HfO2 in Pca21, C on O's site next to C on O's site, charge +2, at a 4-fold site of O, C1 symmetry
functional: r2SCAN
length of the defect's C-C bond: 1.254 angstrom
net μ_spin: 0 μB

α-quartz SiO2 in P3221, S on O's site next to a vacancy of O, charge -1, spin 1/2, about C1 symmetry, nucleus: Si with 3 O at 1.62 to 1.63 Å and 1 S at 2.07 Å, 3.59 Å from the atom with the most spin
functional: r2SCAN on HSE06 geometries
remark: a lower, rearranged state exists; the isotropic part lacks core polarization
Si-29 contact hyperfine constant: -26.0 MHz
²⁹Si anisotropic HFCC A_aniso (A∥ = A_iso + 2A_aniso): -1.55 MHz